First-principles data

crystal  symmetry  case  method  remark  result
CoRuAl  I4mm  -  revTPSS  -  formation energy -0.3 eV/atom
V₂Al  I4/mcm  -  DFT-LDA  doubtful: it includes the strain energy of another functional's geometry  formation energy 0.1 eV/atom
Ta4O5  I4/m  -  DFT (PBEsol)  -  formation energy -1.8 eV/atom
RbKZrCl₆  I4̄  -  HSE06 hybrid DFT  doubtful  mean electron effective mass 2.52 m_e
LiZnCl₃  Cmc2₁  -  vdW-DF-C09  -  hole mass (harmonic mean over directions) 1.341 m_e
Mg2Pt3Si  R-3m  -  SCAN  -  density of states within about 0.2 eV of the Fermi level 0.220 states/eV per atom
carbon dioxide  P4₂/mnm  under an applied pressure of 3 GPa  rVV10  -  lowest optical phonon at the zone centre (negative if imaginary) 136.3 cm⁻¹
Re₂AlGaSi₂  I4̄m2  -  DFT (PBEsol)  -  volume 14 Å³/atom